Simulation summary

Compound, Space group, Case, Theory, Result
PbHg3STe3, "R3m, No. 160", -, r²SCAN, crystallographic density Dx 7.134 g/cm3; average distance from each atom to its closest neighbor 2.787 Å; a-axis length 4.531 Å; lattice parameter c 48.06 Å; average of the 4 shortest interatomic distances from the Pb site 3.152 Å
Hg2SnS2Te, P3m1, -, WC, mean density of states in a window of roughly ±0.2 eV centred on EF 0.267 states/eV per atom
beta-Li3TaO4, C2/c, -3% uniaxial strain along [100], PBEsol, "ΔE vs. the undeformed cell 2.817 meV atom⁻¹; uniaxial stress (+ tensile, − compressive) -3.072 GPa"
CoPt6Ni, "P4/mmm, No. 123", -, LDA, calculated energy band gap 0.0 eV